r²SCAN+rVV10 gives a surface Mg atom (bonded to 5 O, and to O of the adsorbate; 0.1 Å above the adsorbate-free surface's top heavy atom; one of 4 alike) beside intact adsorbed Si(OEt)4 on bare MgO(100) (coverage 0.71 per nm²) a shortest bond length Mg-O of 2.02 Å, a longest bond length Mg-O of 2.22 Å and a bond length Mg-O (to the adsorbate) of 2.17 Å.